Task: estimate the one-shot HSE06 on r²SCAN+rVV10 orbitals and geometries result for a freestanding HfO₂ membrane with (-111) faces and 6 cation layers, derived from the monoclinic P21/c polymorph (with 2 H2O taken up on each face, doped with 1 La for Hf and 1 interstitial H per 44 Å² cell, dopants in the outermost cation layer) (remark: not checked against measurements; sensitive to the arrangement of H; the k-mesh can miss a band edge).
Answer: ionization energy of the surface near the dopants 7.07 eV, ionisation energy of the far face 7.27 eV, E_EA at the dopant-side face 1.25 eV, depth of the conduction band minimum below the vacuum level of the far face 1.45 eV and calculated E_g (counting any surface states) 5.82 eV

Q: What does r2SCAN meta-GGA give for an H atom (neighbours Zn at 1.84 Å (which has 3 O), Zn at 1.88 Å (3 O), In at 2.08 Å (5 O); nearest O at 2.89 and 3.02 Å) at an O vacancy holding two H (charge +2; as one H on metal and a hydroxyl; the missing O was bonded to 1 In and 2 Zn; nearest metals Zn at 1.9 Å, Zn at 2.0 Å, In at 2.1 Å, In at 3.3 Å and Ga at 3.4 Å) in amorphous indium gallium zinc oxide with an atomic ratio of In:Ga:Zn = 3:1:2 (remark: such values missed their lab check, which had only other elements; a learned potential made the glass)?
A: The nuclear quadrupole coupling constant C_Q of ²H is -0.030 MHz and the EFG tensor asymmetry is 0.46.

Q: What does RPBE give for interstitial O at the coincidence interface of C54 TiSi2(001) with Ta-terminated WC-type TaN(0001) (one solute atom per 1.38 nm², matched at 7:19 surface cells, rotated by 4.2°, TaN strained by -1.2% and -1.8%, with a the shortest axis and c the longest) (remark: the same calculation in r2SCAN missed its lab check; an idealized interface, with no sites tried inside the TaN; may depend strongly on the coverage; the conductor would break within itself first)?
A: The effect of solute on work of separation, per solute atom, Rice-Wang (positive = cohesion-enhancing, negative = embrittling), TiSi₂-side fracture surface carrying the solute is -0.78 eV.

Task: estimate the harmonic transition-state theory on RPBE//rev-vdW-DF2 result for the reaction Ru(acac)* + H* → Ru* + Hacac* on Al/Ru-terminated RuAl(110) (Hacac: acetylacetone (enol), acac: acetylacetonate) (remark: the saddle is only one stage's, and another may be higher; a much lower path may exist; DFT didn't follow the whole path).
Answer: log10 k_fwd (s⁻¹ per site, unit coverages) at 200 °C -8.3, log10 k_fwd (s⁻¹ per site, unit coverages) at 300 °C -4.6, log10 k_fwd (s⁻¹ per site, unit coverages) at 400 °C -2.0 and base-10 logarithm of the per-site reverse rate constant in s⁻¹ at 300 °C and unit coverages 4.3

Q: What does r²SCAN+rVV10 give for the reaction O(surface) + H2S(g) → S(surface) + H2O(g) on initially bare rutile SnO2(110), after replacing 7.0 O per nm² by S (1.29 nm^2 surface supercell) (remark: not checked against measurements; sensitive to the slab's thickness)?
A: The mean ΔE_rxn from zero up to this coverage is -0.42 eV and the mean ΔE_rxn from 4.7 nm⁻² up to this coverage is -0.17 eV.

Q: What does r2SCAN meta-GGA give for an added Sn atom in MoN in Pnma (having taken the site of one Mo, which it pushed off)?
A: The Sn Bader charge is 1.50 e, the Sn site moment, m(Sn) is 0 μ_B, the defect relaxation volume is 29.7 Å^3, the shortest tin-nitrogen distance is 2.20 angstrom and the shortest tin-molybdenum distance is 2.76 angstrom.

Q: What does harmonic transition-state theory on optB88-vdW//rev-vdW-DF2 give for the surface reaction in which Ru(chd)* and O* give Ru(cyclo[CH₂CHCHCHCHCH])* and OH* on a Ru(10-15) slab (chd: 1,3-cyclohexadiene) (remark: the same calculation in rev-vdW-DF2 missed its lab check on barriers; an adsorbate's ring lies on the surface, and has nearly left its metal; the barrier may be far too high, as the path may not begin at the reactant's lowest pose)?
A: The base-10 logarithm of the per-site reverse rate constant in s⁻¹ at 300 °C and unit coverages is 0.9.

Task: estimate the DD-RSH-CAM result for Li incorporated on the Ga sublattice in corundum-type gallium sesquioxide.
Answer: nearest-neighbor Li-O distance (charge state +3) 1.78 angstrom, off-center displacement of Li (charge state +3) 0.57 angstrom, nearest-neighbor Li-O distance (charge state 0) 1.89 angstrom, off-center displacement of Li (charge state 0) 0.31 angstrom, nearest-neighbor Li-O distance (charge state -2) 1.99 angstrom and off-center displacement of Li (charge state -2) 0.11 angstrom

Q: What does r²SCAN+rVV10 give for the reaction Zn-O + HF → Zn-F + H-O of one molecule with one Zn-O bond in a-Zn₂SiO₄ (a single bond of length 2.01 Å selected for low TS energy, target Zn bound to 4 O, departing O bound to 1 Si plus 3 Zn at 106°, 112° and 113° from the bond) (remark: a learned potential made the glass; other bonds change too; the molecule falls apart with no barrier; includes a lasting rearrangement of the glass)?
A: The zero-point vibrational energy correction to the reaction energy (isolated molecule and bare glass as reactants) is 0.11 eV.

Task: estimate the r²SCAN on HSE06 geometries result for the O vacancy complexed with Mg incorporated on the Al sublattice in theta-aluminum(III) oxide (charge 0, spin 1/2, on the O site with 3 Al at a mean 1.83 Å and the Al site with 6 O at a mean 1.93 Å, about C1 symmetry, nucleus: O with 4 Al at 1.78 to 1.99 Å, 1.78 Å from the atom with the most spin) (remark: this charge is never the stable one).
Answer: e²qQ/h for ¹⁷O -1.04 MHz and net spin within the atom's Voronoi cell 0.019 electrons

Q: What does HSE06 on r²SCAN+rVV10 geometries give for Sn-alloyed polar Pca2₁ HfO₂ with Sn on 6.25% of cation sites (Hf₃₀Sn₂O₆₄ SQS supercell, one configuration, matched to the polar phase's (001) plane at 0% biaxial strain, own lowest-energy orientation) (remark: not checked against measurements)?
A: The top of the occupied states relative to that of the polar orthorhombic Pca2_1 film, anion-aligned is 0.00 eV and the conduction band minimum relative to that of the polar Pca21 film (aligned at the anions) is 0.00 eV.

Task: estimate the LAK on r²SCAN geometries result for the metal atom (of those within 4 Å) whose 1s level changes most at interstitial H (charge +1) in amorphous indium gallium zinc oxide with an atomic ratio of In:Ga:Zn = 5:1:3 (remark: such values missed their lab check; a learned potential made the glass; some sites aren't minima in HSE06; some sites include a lasting rearrangement of the glass).
Answer: ⁶⁷Zn nuclear quadrupole coupling constant C_Q (mean absolute value, 8 sites with Zn in that position) 25.6 MHz, unsigned ⁶⁷Zn QCC (C_Q), min. over 8 Zn sites 17.4 MHz, largest absolute ⁶⁷Zn quadrupole coupling constant C_Q among 8 sites occupied by Zn 47.0 MHz and SD (1σ) of abs(C_Q) for ⁶⁷Zn over 8 Zn sites 11.0 MHz

Q: What does HSE06 hybrid DFT give for Ca on Sc's site in cubic Sc2O3 in Ia-3 (on the 8a site with 6 O neighbours at a mean 2.12 Å) (remark: a charge may not be stable; not checked against measurements)?
A: The most positive thermodynamically stable charge state is 2 e.

Q: What does PBEsol ΔSCF on r²SCAN+rVV10 geometries give for an Al atom (in AlBr; bonded to Br, and to 3 O of the surface) of the adsorbed product of the step O-H* + O-AlBr2* → (O)2AlBr* + HBr (earlier: AlBr3 monomer binds at O-H and loses Br as HBr) on amorphous SiO₂ surface at a coverage of 4.1 OH per nm² (θ = 0.69 nm⁻²) (remark: its lab check passed, but had no case like this; one small patch, and a learned potential made the glass; the surface is metastable, as it has a lower form; its calibration, in a metal, may not carry over; the product may have lower forms)?
A: The Al 2p3/2 core-level binding energy (CLBE, from the surface's pre-adsorption vacuum level, aligned to one measured peak) is 80.67 eV.

Task: estimate the DD-r²SCAN result for Te on As's site next to a vacancy of As in zinc-blende AlAs in F-43m (in its lowest form at each charge) (remark: the pair may not be bound; not checked against measurements).
Answer: relaxation volume for q = +2, E_F at the VBM 3.6 Å^3, relaxation volume for q = +2, E_F at the CBM -2.2 Å^3, minimum dE_f/dε over defect orientations for biaxial tensile strain in the (001) plane, q = +2, E_F at the VBM -39 meV/%, upper bound over defect orientations of the formation energy change per unit tensile biaxial strain in the (001) plane, charge +2, Fermi level at VBM 23 meV/%, lowest slope of formation energy vs. tensile strain among defect orientations, uniaxial stress along [110], charge +2, Fermi level at the valence band maximum -31 meV/% and max. dE_f/dε over orientations (uniaxial stress ∥ [110], tensile ε > 0, q = +2, E_F = E_VBM) 54 meV/%

Task: estimate the r²SCAN+rVV10 result for the band of the wag of SiH2 bonded to Ge and Si (mixed with the twist of SiH2 bonded to Ge and Si; rock of SiH3 bonded to Si; one mode per cell) at the reacting site after the step Si2H6(g) → Si2H5* + H* (at neighbouring atoms of two dimers in one row (bare Ge and bare Ge)) on pristine Ge(001)(2×1) (supercell cross-section 2.6 nm²) (remark: the product may have lower forms).
Answer: contribution of the assigned motion to the band 61 %

Task: estimate the r²SCAN-D4/SMD//B3LYP-D4 with no outer waters result for the aqueous equilibrium [Pt(C2H4NO2)(H2O)2]⁺ + C2H4NO2⁻ ⇌ [Pt(C2H4NO2)2] + 2 H2O (ligand, in any protonation state: glycinate) (remark: the same calculation in ωB97M-V/SMD missed its lab check; the method's mean absolute error on like measurements is 10.1 log units).
Answer: binding constant expressed as log10 K at 25 °C 25.3

Task: estimate the HSE06 hybrid DFT result for an O vacancy with added F near the interface of amorphous ZrO2 on amorphous Al2O3 (0.6 Å into the amorphous ZrO2 from interface 1) (remark: one site in one model; a lower structure may be missing; not checked against measurements).
Answer: energy of reaction for passivation, atoms referenced to F₂ molecules, Fermi energy at midgap of a-ZrO₂ (negative = exothermic) -3.94 eV and passivation energy relative to HF less 1/2 H₂, E_F at midgap of amorphous ZrO₂ (negative if exothermic) -1.04 eV

Q: What does r²SCAN+rVV10 give for the ligand transfer F* + Sn(acac)2 → acac* + SnF(acac), which hands acac to a top Y atom (originally bonded to 8 F) on (010) surface of YF₃ (1.66 nm^2 surface supercell)?
A: The new oxygen–yttrium bond length in the product is 2.21 angstrom.

Q: What does r²SCAN+rVV10//rev-vdW-DF2 give for SiH₃N(CH₃)₂ adsorbed on the CH₂CHCH₂-precovered Si-terminated NiSi₂(111) surface (5.2 CH₂CHCH₂/nm²) (cell cross-section 1.15 nm^2) (remark: the same calculation in rev-vdW-DF2 missed its lab check on clean surfaces; the surface itself rearranges; the layer has a lower arrangement that the search missed; the search may have missed a lower arrangement of the layer; it binds differently on the clean surface)?
A: The E_ads − E_ads(clean surface), positive if weaker is 0.53 eV.

Task: estimate the PBEsol on HSE06 geometries result for the N vacancy complexed with Ga incorporated on the Al sublattice in 2H-aluminium nitride (charge +2, spin 1/2, about Cs symmetry, nucleus: Al with 3 N at 1.82 Å, 3.63 Å from the atom with the most spin).
Answer: ²⁷Al quadrupolar coupling constant 27.0 MHz and net spin within the atom's Voronoi cell 0.064 electrons

Task: estimate the r²SCAN-D4//ωB97X-D3(BJ) result for the gas-phase dissociative ionization e⁻ + Hf(OMe)4(SMe2) → Hf(OMe)3(SMe2) + OCH3⁺ (rearranged) + 2 e⁻ (remark: not checked against measurements).
Answer: thermochemical onset at 0 K 12.30 eV

Q: What does HSE06 on r²SCAN geometries give for an O atom (bonded to 1 In, 1 Ga and 1 Zn; 3.69 Å from the defect) at interstitial H (charge +1; as a hydroxyl; nearest metals Ga at 2.4 Å, In at 2.8 Å, Ga at 2.8 Å, Ga at 3.0 Å and In at 3.1 Å) in amorphous indium gallium zinc oxide with an atomic ratio of In:Ga:Zn = 1:4:1 (remark: such values missed their lab check; a learned potential made the glass)?
A: The C_Q(¹⁷O) is 6.11 MHz.

Task: estimate the r²SCAN+rVV10 result for a gain peak (mostly the Ge-H stretch of GeH bonded to Ge and two Si) in the infrared difference spectrum (after less before, reacting groups only, field normal to the surface, 20 cm-1 line width) of the step O-H* + MoO2Cl2 → O-MoO2Cl* + HCl on Si₀.₅Ge₀.₅(100), dimers OH-terminated on Si and H-terminated on Ge, alternating sides along the row (supercell cross-section 1.2 nm²) (remark: one random arrangement of the alloy; the product may have lower forms).
Answer: harmonic vibrational frequency 2097 1/cm